Relaxed structures from a DFT study of a Si vacancy near the interface of HfO2/SiO2 on Si0.75Ge0.25(001) strained to Si

They can include metastable forms and reference structures, such as a clean host or a free molecule. Learned potentials proposed many of the starting structures, and made any amorphous part.

A periodic cell (Ge44H8Hf66O260Si199, charge -2), relaxed in HSE06:
577
Lattice="10.8885 10.8885 0 -10.8885 10.8885 0 1.0626 -0.3853 38.1647" pbc="T T T"
O -2.54 8.105 0.122
O -8.153 13.598 0.064
O 2.843 13.646 0.086
O -2.595 19.005 0.137
Si -1.382 9.238 0.23
Si 4.037 14.753 0.247
Si -1.425 20.135 0.228
Si 1.566 1.589 0.349
Si 2.035 6.957 0.336
Si 4.061 9.34 0.312
Si -6.951 9.472 0.332
Si 1.592 12.636 0.348
Si 1.973 17.961 0.31
Si -3.702 7.014 0.427
Si -6.826 14.482 0.363
Si -3.698 17.853 0.425
Si -1.731 3.555 0.54
Si -3.4 12.678 0.542
Si 7.501 12.687 0.527
Si -1.778 14.449 0.505
Si 0.272 8.08 1.519
Ge 2.815 10.924 1.545
Si 0.215 19.012 1.53
Ge -5.329 8.273 1.599
Si -2.36 10.914 1.636
Si 5.669 13.664 1.63
Si 3.067 16.416 1.648
Ge -2.599 5.392 1.739
Si 3.111 5.369 1.667
Ge 5.58 8.154 1.67
Si 8.497 10.92 1.658
Ge -7.973 11.074 1.737
Ge 0.088 2.697 1.785
Ge 0.055 13.66 1.769
Ge -2.648 16.235 1.762
Si -5.252 13.25 1.892
Si -9.392 9.552 2.928
Si 4.282 12.252 2.934
Si -1.079 6.766 2.971
Si 1.512 9.502 2.977
Ge 7.003 9.599 2.99
Ge -4.02 9.804 2.98
Ge 1.547 15.12 2.995
Si -1.119 17.647 2.951
Ge 1.687 4.01 3.062
Si -3.991 4.107 3.147
Si 4.329 6.744 3.12
Si -6.553 6.866 3.089
Si -4.037 14.887 3.127
Si -1.14 1.276 3.193
Si -1.131 12.186 3.172
Si -5.57 11.531 4.016
Ge -2.556 8.226 4.289
Si -7.988 8.275 4.34
Ge -7.711 13.268 4.344
Ge 2.921 13.628 4.344
Si -2.562 2.714 4.423
Si 0.251 5.427 4.408
Si 2.907 8.171 4.362
Si 5.594 10.926 4.379
Si -2.528 13.633 4.437
Si 0.197 16.424 4.435
Ge -2.502 19.022 4.357
Si -5.262 5.512 4.497
Si -10.642 10.825 4.479
Si 0.249 10.843 4.461
Si -5.264 16.291 4.533
Si -6.608 9.784 5.574
Si 1.543 6.836 5.736
Si -1.188 9.531 5.739
Si -4.002 12.308 5.653
Si 6.952 12.263 5.747
Si 1.574 17.791 5.722
Si 1.56 1.372 5.81
Si 4.193 4.045 5.771
Si -1.174 4.105 5.766
Si 7.012 6.799 5.812
Si -3.877 6.887 5.792
Si 4.267 9.535 5.759
Si 9.719 9.514 5.767
Si 1.577 12.259 5.79
Si -1.145 15.009 5.775
Si 4.243 15.017 5.76
Si -5.288 8.326 7.033
Ge -2.609 10.924 7.05
Si 0.18 2.741 7.147
Si -2.509 5.507 7.133
Ge 2.885 5.471 7.143
Ge 0.147 8.155 7.131
Ge 8.333 10.891 7.124
Ge -5.276 13.642 7.147
Si 0.201 13.633 7.145
Ge 5.589 13.625 7.128
Ge 2.884 16.396 7.131
Si 5.641 8.184 7.153
Si -7.953 10.938 7.151
Si 2.95 10.931 7.151
Si -2.489 16.366 7.172
Ge 0.173 19.047 7.164
Si -1.177 1.379 8.505
Ge -3.909 4.147 8.512
Si 1.512 4.114 8.534
Si 4.292 6.816 8.523
Si -6.582 6.893 8.453
Si 6.984 9.538 8.545
Ge -9.33 9.579 8.537
Si -3.92 9.567 8.505
Ge 1.537 9.572 8.514
Si -1.202 12.269 8.463
Ge -3.902 15.026 8.549
Si 1.531 15.012 8.526
Si -1.192 6.813 8.573
Si -6.615 12.275 8.558
Si 4.273 12.269 8.566
Si -1.175 17.699 8.587
Si 2.927 2.805 9.879
Si -5.288 5.523 9.88
Si 0.18 5.461 9.93
Si 5.609 5.487 9.937
Ge -7.937 8.179 9.934
Si -2.565 8.211 9.895
Ge 2.94 8.181 9.93
Si 8.344 8.196 9.928
Si -5.222 10.933 9.909
Si 0.103 10.909 9.862
Si 5.669 10.923 9.917
Si 11.015 10.906 9.893
Ge -2.54 13.594 9.936
Ge 8.333 13.602 9.926
Si 2.927 13.697 9.877
Si 0.193 16.344 9.938
Si 1.531 1.41 11.11
Si 1.516 12.297 11.089
Si -3.931 6.855 11.242
Si -1.209 4.125 11.261
Si 4.283 4.127 11.338
Si 1.537 6.818 11.308
Si 6.962 6.848 11.267
Si -6.53 9.57 11.264
Si -1.225 9.562 11.312
Si 4.348 9.568 11.265
Si 9.676 9.561 11.333
Si -1.198 15.009 11.269
Si 4.29 15.038 11.309
Si 1.55 17.704 11.311
Si -3.909 12.241 11.377
Si 6.979 12.245 11.376
Ge 0.151 2.672 12.526
Ge -7.953 11.003 12.482
Ge 2.921 11.006 12.471
Ge 0.156 13.555 12.529
Si 0.175 8.198 12.649
Ge -2.588 5.495 12.652
Si 2.954 5.549 12.688
Ge -5.221 8.202 12.729
Ge 5.665 8.206 12.735
Si -5.25 13.634 12.741
Si 5.633 13.646 12.723
Ge -2.579 16.376 12.667
Si 2.962 16.434 12.688
Si 0.187 19.081 12.66
Si -2.572 10.875 12.779
Si 8.317 10.88 12.783
Si 1.615 9.605 13.847
Ge 1.544 4.087 13.871
Si -9.264 9.604 13.854
Ge 1.55 14.972 13.869
Si -1.178 6.863 14.042
Si -6.624 12.232 14.048
Si -1.139 12.214 14.045
Si 4.256 12.24 14.029
Si 9.75 12.219 14.048
Si -3.926 15.004 14.135
Si 6.96 15.008 14.122
Si -1.17 17.749 14.053
Si -6.667 6.923 14.172
Si 4.217 6.926 14.172
Ge -3.869 9.53 14.33
Ge 7.017 9.537 14.333
Si 2.619 2.509 15.213
Si -0.009 5.224 15.197
Si 2.619 13.396 15.214
Si -0.002 16.106 15.202
Si 0.531 0.188 15.279
Si -2.207 2.985 15.289
Si -7.648 8.784 15.325
Si 3.236 8.789 15.318
Si 0.529 11.076 15.278
Si -2.203 13.867 15.296
Si -5.057 5.766 15.431
Si 5.829 5.769 15.434
Si -5.852 10.433 15.366
Si 5.029 10.444 15.354
Si -2.654 7.836 15.613
Si 8.235 7.839 15.615
O 1.544 1.39 15.727
O 1.547 12.274 15.726
O -1.111 4.12 15.771
O -1.101 14.999 15.774
O -3.838 6.754 15.887
O 7.048 6.759 15.885
H 0.738 5.837 16.316
H 0.751 16.711 16.321
O 3.052 3.293 16.571
O -2.739 13.103 16.643
O 8.135 13.116 16.636
O 3.053 14.176 16.573
O 0.29 10.262 16.691
O 0.293 21.149 16.692
O 2.465 8.672 16.801
H -5.616 10.857 16.777
H 5.254 10.881 16.763
O 2.468 19.554 16.807
O 5.128 5.396 16.863
O 5.135 16.27 16.86
O -1.999 8.068 17.114
O -2.002 18.958 17.118
Si 1.268 9.379 17.653
Si 1.269 20.265 17.655
Si 2.582 3.385 18.108
Si -3.033 13.605 18.147
Si 7.855 13.604 18.147
Si 2.581 14.273 18.11
O -4.428 14.422 18.082
O 6.455 14.413 18.107
O 1.063 3.988 18.229
O -0.849 5.922 18.179
O 1.062 14.875 18.23
O -0.85 16.811 18.178
Si 5.308 4.648 18.269
Si -1.102 7.511 18.349
Si 5.307 15.535 18.273
O 0.325 8.267 18.359
Si -1.103 18.4 18.351
O 0.325 19.155 18.361
O -1.67 3.478 18.628
O -1.672 14.368 18.632
O 3.817 4.222 18.777
Si -0.392 4.492 18.799
O -8.935 10.273 18.822
O 1.952 10.274 18.82
O -8.229 12.805 18.753
O 2.661 12.806 18.758
O 3.813 15.115 18.778
Si -0.392 15.381 18.8
O -3.406 12.38 19.111
O 7.499 12.365 19.1
O -4.958 5.576 19.449
O 5.934 5.57 19.45
Si -8.839 11.645 19.674
Si 2.049 11.645 19.674
O -1.869 7.759 19.789
O -1.868 18.647 19.792
O 0.545 1.255 20.051
O -4.233 10.078 20.137
O 6.659 10.074 20.134
O 0.545 12.144 20.052
O -0.18 4.704 20.377
Si -3.365 11.438 20.407
Si 7.528 11.433 20.404
O -0.18 15.596 20.378
O -1.777 11.135 20.629
O 9.114 11.13 20.636
Si -4.516 5.187 20.959
O -7.977 11.465 21.024
O 2.91 11.462 21.025
Si -4.515 16.072 20.961
Si -0.506 1.021 21.226
O -3.076 4.531 21.245
Si -0.509 11.91 21.224
O -3.076 15.418 21.248
Si -1.696 7.983 21.385
Si -1.696 18.871 21.389
Hf -4.897 8.793 21.456
Hf 5.994 8.79 21.453
O -5.62 15.05 21.598
O 5.267 15.054 21.596
O -4.519 6.656 21.666
O 6.369 6.654 21.667
O 3.239 5.76 21.835
O -0.537 8.937 21.79
O -3.837 12.104 21.793
O 7.05 12.105 21.785
O 3.237 16.65 21.837
O -0.539 19.827 21.797
Hf -1.184 4.456 21.986
O -6.739 8.227 22.043
O 4.151 8.226 22.048
Hf -1.184 15.344 21.987
O -0.862 2.405 22.067
O -0.863 13.294 22.067
O -1.581 6.567 22.227
O -3.044 8.553 22.201
O 7.843 8.551 22.203
O -1.581 17.455 22.23
O 2.847 3.147 22.335
O 1.555 7.706 22.317
O 2.846 14.037 22.335
O 1.554 18.596 22.32
Si 3.879 4.371 22.358
Si 3.878 15.26 22.358
O 0.157 0.275 22.503
Si 3.013 7.189 22.539
O 0.15 11.162 22.503
Si 3.013 18.08 22.539
O -5.476 10.253 22.741
O 5.415 10.251 22.736
Hf -7.76 11.922 22.932
Hf 3.128 11.922 22.933
O 0.381 4.797 23.314
Hf 0.696 9.233 23.3
O 0.381 15.687 23.314
Hf 0.697 20.123 23.303
O -8.293 9.959 23.449
O 2.593 9.957 23.447
Hf -3.317 6.629 23.488
Hf -3.318 17.515 23.49
Hf -4.315 11.734 23.686
Hf 6.574 11.734 23.679
O -6.006 12.816 23.739
O 4.884 12.818 23.733
O 1.583 1.816 23.886
O 1.58 12.705 23.883
O 3.834 4.601 24.012
O -4.424 5.005 23.989
O 3.834 15.49 24.012
O -4.423 15.89 23.991
Hf -0.454 1.54 24.12
O -2.04 4.86 24.109
Hf -0.456 12.427 24.12
O -2.04 15.748 24.112
O 3.346 7.21 24.209
O -5.012 7.603 24.214
O 5.877 7.6 24.216
O -2.487 12.866 24.168
O 8.402 12.865 24.163
O 3.347 18.101 24.21
Hf 1.839 3.826 24.343
Hf -6.446 9.194 24.297
Hf 4.443 9.191 24.291
Hf 1.838 14.715 24.342
O 0.57 7.822 24.827
O 0.569 18.713 24.831
Hf -0.47 6.027 24.895
O -2.166 7.432 24.947
O -0.251 10.606 24.901
O 10.639 10.607 24.902
Hf -0.47 16.916 24.896
O -2.167 18.32 24.948
O -4.668 10.151 25.058
O 6.222 10.151 25.051
Hf 5.039 5.909 25.159
O -7.176 11.208 25.24
O 3.713 11.21 25.231
Hf -3.395 14.49 25.186
Hf 7.492 14.491 25.18
Hf 5.039 16.801 25.157
O 0.115 3.057 25.427
O 0.114 13.945 25.426
O 1.372 5.479 25.618
O 1.372 16.368 25.619
O -4.318 12.561 25.689
O 6.57 12.561 25.684
Hf -6.355 13.063 25.878
Hf 4.534 13.065 25.871
O 2.713 2.999 26.055
O 2.712 13.887 26.053
O -5.31 14.886 26.096
O 5.579 14.888 26.092
Hf 2.156 7.307 26.177
O -7.18 8.766 26.195
O 3.709 8.766 26.189
Hf 2.155 18.197 26.18
O -4.192 6.258 26.494
O 6.697 6.255 26.497
O 3.751 6.016 26.672
O -2.281 9.758 26.688
O 8.609 9.757 26.686
O 3.751 16.906 26.672
O -1.105 5.988 26.77
O -1.104 16.877 26.771
Hf -4.066 10.636 26.924
Hf 6.825 10.635 26.916
O 1.461 0.761 27.022
Hf -2.588 7.57 26.95
Hf 8.3 7.569 26.951
O 1.282 9.109 27.037
Hf -0.362 10.416 26.958
Hf 10.528 10.418 26.96
O 1.459 11.649 27.017
O 1.282 19.999 27.043
O -2.905 3.744 27.072
Hf -7.868 10.458 27.089
Hf 3.02 10.459 27.079
O -2.906 14.631 27.079
O -0.958 1.445 27.208
O -0.958 12.333 27.212
Hf 0.94 2.698 27.334
Hf 0.939 13.587 27.331
O -6.189 11.771 27.515
O 4.695 11.774 27.508
O -4.386 8.816 27.729
O 6.501 8.817 27.724
Hf -4.376 4.908 28.066
Hf -4.375 15.795 28.07
O 1.949 6.891 28.231
O -0.913 7.922 28.185
O 1.948 17.783 28.233
O -0.915 18.811 28.188
O -3.624 12.019 28.347
O 7.262 12.02 28.341
O -0.502 3.904 28.361
O -0.501 14.792 28.363
O 2.248 3.77 28.484
Hf 8.874 13.376 28.548
O 2.245 14.665 28.48
Hf -2.012 13.375 28.555
O -5.972 14.558 28.638
O 4.912 14.559 28.632
Hf 3.381 5.454 28.663
O -2.864 6.167 28.709
Hf 3.381 16.348 28.662
O -2.864 17.053 28.713
Hf -0.932 5.845 28.918
Hf -0.932 16.732 28.92
O -5.668 6.388 29.01
O 5.218 6.387 29.01
O 2.779 9.707 29.038
O -0.261 10.313 29.033
O 10.623 10.318 29.033
Hf 0.836 8.494 29.144
O -8.116 9.713 29.05
Hf 0.83 19.386 29.149
Hf -5.282 12.762 29.387
Hf 5.599 12.759 29.373
O 0.923 1.858 29.517
O 0.927 12.745 29.513
Hf -5.116 8.326 29.565
Hf 5.764 8.328 29.559
O -3.586 14.337 29.584
O 7.304 14.346 29.573
O -5.471 10.481 29.822
O 5.409 10.481 29.817
O -7.151 12.389 30.056
O 3.73 12.387 30.053
O 0.184 6.918 30.269
O 0.183 17.805 30.27
Hf 2.359 2.955 30.375
O -1.609 12.742 30.433
O 9.272 12.748 30.429
Hf 2.358 13.85 30.367
O 2.898 5.083 30.539
O -3.503 8.204 30.54
O 7.376 8.209 30.536
O 2.895 15.979 30.538
Hf -7.266 10.362 30.7
Hf 3.612 10.357 30.694
Hf 0.015 11.357 30.747
Hf 10.895 11.36 30.752
O -1.337 4.638 30.912
O -1.342 15.523 30.911
O 0.913 9.339 31.045
O -6.471 8.475 31.061
O 4.413 8.475 31.059
O 0.884 20.229 31.052
O -5.028 13.37 31.43
O 5.854 13.376 31.405
Hf -2.952 14.104 31.586
Hf 7.934 14.119 31.574
O 1.948 0.831 31.749
O 1.065 3.666 31.829
O 1.953 11.716 31.757
O 1.062 14.556 31.823
Si -0.301 4.479 32.134
Si -3.164 8.385 32.108
Si 7.715 8.387 32.105
Si -0.306 15.366 32.131
O 3.521 3.37 32.233
O -3.819 4.909 32.244
O 3.51 14.26 32.221
Hf 0.285 7.849 32.321
O -3.817 15.787 32.252
O -1.717 18.704 32.346
Hf 0.273 18.737 32.323
O 2.406 7.196 32.425
O -1.705 7.819 32.351
O -0.99 10.954 32.429
O 9.877 10.975 32.438
O 2.399 18.086 32.421
O -3.403 9.927 32.493
O 7.474 9.929 32.492
Hf 2.527 5.166 32.634
Hf 2.518 16.06 32.631
Si -6.052 13.469 32.709
Si 4.831 13.474 32.678
O 0.363 5.795 32.774
O -3.055 12.555 32.792
O 7.81 12.572 32.782
O 0.356 16.68 32.775
O -4.374 7.572 32.915
O 6.506 7.567 32.911
O -7.688 9.822 32.856
O 3.214 9.823 32.866
O -6.64 11.978 33.017
O 4.254 11.987 33.022
O 4.73 5.933 33.097
Hf -6.837 7.938 33.144
Hf 4.057 7.934 33.143
Si -2.45 11.103 33.102
Si 8.411 11.12 33.098
O 4.735 16.83 33.107
O -1.125 3.577 33.233
Si -8.153 11.348 33.152
Si 2.745 11.347 33.155
O -1.127 14.456 33.228
Si -4.505 5.925 33.261
Si 6.377 5.918 33.258
O 5.427 14.183 34.013
O 0.309 8.691 34.104
O -5.465 14.158 34.061
O 0.275 19.593 34.099
O 1.9 0.777 34.448
O 1.916 11.661 34.46
O 2.454 5.178 34.58
O 2.444 16.072 34.58
O -3.694 5.828 34.665
O -2.56 10.913 34.719
O 8.258 10.943 34.715
O -3.717 16.713 34.67
Si -0.902 3.416 34.905
Si -0.921 14.292 34.901
O 3.43 7.576 34.986
O 3.405 18.475 34.976
O 0.624 2.873 35.22
O 0.612 13.751 35.222
O -1.263 4.89 35.438
O -1.614 7.441 35.399
O -2.111 13.353 35.404
O 8.789 13.37 35.409
O -1.28 15.77 35.425
O -1.641 18.323 35.392
O 3.493 2.467 35.501
Si -0.12 8.109 35.545
O 3.481 13.404 35.475
Si 5.106 13.663 35.549
Si -0.152 19.003 35.538
Si 1.945 1.92 35.618
Si -2.4 6.046 35.644
Si 2.454 6.413 35.622
O -4.691 12.321 35.582
Si 1.949 12.829 35.601
Si -5.762 13.567 35.59
Si -2.417 16.925 35.637
Si 2.43 17.316 35.615
Si -3.074 12.072 35.727
Si 7.804 12.115 35.734
O 6.192 12.437 35.659
O 0.948 6.944 35.872
O 0.919 17.839 35.851
O -0.043 9.171 36.79
O 5.434 14.653 36.794
O -0.095 20.06 36.787
O -5.352 14.423 36.914
O 1.801 1.206 37.042
O 1.866 12.132 37.05
O 2.854 5.818 37.072
O -3.029 5.991 37.128
O 2.817 16.746 37.079
O -3.039 16.861 37.123
O -2.789 11.668 37.242
O 8.113 11.667 37.236
H 5.758 9.512 37.251
H -5.233 9.651 37.281
H -0.23 14.51 37.347
H -0.209 3.582 37.363
O 4.04 7.821 38.024
O -6.918 7.917 37.968
